First-principles data

## Zn3TlRb4F12 (Im-3m)
r2SCAN shifted to the HSE06 gap results
zero-frequency electronic refractive index: 1.87
optical permittivity ε_opt: 3.48
refractive index at a wavelength of 589 nm: 1.34
energy at which direct absorption first reaches 1 per micrometre: 1.41 eV
theoretical absorption onset relative to the band gap: 0.00 eV
energy at which direct absorption first reaches 10 per micrometre: 1.41 eV

## Ga2PtPdBa (P4/nmm)
r²SCAN results
ε2^inter(3 eV): 7.7
ε2^inter(5 eV): 5.8

## PdHf6Ge2 (P-62m)
r²SCAN results
Ge 4p orbital occupancy per atom: 3.1
band center ε_4p − EF of occupied Ge states: -2.94 eV

## MoNbGe (Pnma)
r²SCAN results
Nb 4d contribution to N(EF) in states per eV per Nb atom: 0.91
Mo 4d contribution to N(EF) in states per eV per Mo atom: 0.93
Ge 4s contribution to N(EF) in states per eV per Ge atom: 0.011
Ge 4p contribution to N(EF) in states per eV per Ge atom: 0.094

## CrMg2LaN4 (Pmn21)
r²SCAN results
mean Bader basin volume V_Bader of La: 20.7 Å³
mean Bader basin volume V_Bader of Mg: 5.4 Å³
mean Bader basin volume V_Bader of Cr: 8.1 Å³
mean Bader basin volume V_Bader of N: 17.8 Å³

## TaZnBa2O6 (Fm-3m)
r²SCAN results
average QTAIM charge of Ba: 1.60 e
average QTAIM charge of Zn: 1.44 e
average QTAIM charge of Ta: 2.92 e
average QTAIM charge of O: -1.26 e

## MgNiMn3O8 (R-3m)
HSE06 results
theoretical minimum vertical gap between the valence and conduction bands: 3.39 eV

## Sc3PdAu2In3 (P-62m)
r²SCAN results
real part of the relative permittivity at 633 nm: 0.02
absorptive part ε2 of the complex permittivity for 633 nm light: 30

## Cu4(NH3)(CN2)2 (P63mc)
r2SCAN + spin-orbit coupling results
spin splitting of the valence band: 0.00 meV
valence-band linear Rashba/Dresselhaus spin-splitting coefficient: 0.08 eV Å
conduction band spin-splitting energy: 5 meV

## Pt3Nb2Ta (Pmma)
r²SCAN results
mean Bader basin volume V_Bader of Ta: 13.2 Å³
mean Bader basin volume V_Bader of Nb: 13.2 Å³
mean Bader basin volume V_Bader of Pt: 19.1 Å³

## AgYCaS3 (C2/m)
r²SCAN results
DOS effective mass md* of the conduction band: 0.50 m₀
effective density of states in the conduction band at room temperature: 9e+18 cm⁻³
E_CB2 − E_CB1: 0.74 eV
hole effective mass: 0.62 m₀
effective hole mass for density of states calculations: 1.2 m₀
effective density of states in the valence band at room temperature: 3.4e+19 cm⁻³

## V2PaBa3O9 (Cm)
r2SCAN+U results
V/N: 14.0 Å3/atom

## Ni4Sb3Se5 (R3)
r²SCAN results
remark: metallic, and in good metals electrons carry most of the heat
B/G: 1.92
longitudinal wave velocity: 4.69 km/s
transverse elastic wave velocity vt: 2.60 km/s
mean sound velocity vm: 2.89 km/s
θD: 326 K
theoretical minimum κL: 0.79 W m⁻¹ K⁻¹

## GaRh6Ti (P4/mmm)
r²SCAN results
lightness (L*): 85
a* coordinate in CIELAB color space: 2
CIELAB b* (+ yellow, − blue): 0.00
CIE 1976 a,b chroma: 2

## SrGe2VO7 (C2)
r2SCAN+U results
absolute difference between majority- and minority-spin VBM energies: 0.98 eV
fully spin-polarised energy range at the bottom of the conduction band: 0.83 eV

## Ga2MnMg6 (Cm)
r²SCAN results
theoretical energy band gap: 0.00 eV